First-principles data

formula & symmetry & method & remark & mean clamped-ion dielectric constant & polarization-averaged long-wavelength refractive index \\
\hline
ScAuS2 & R3m & PBEsol & doubtful & 12.36 & 3.515 \\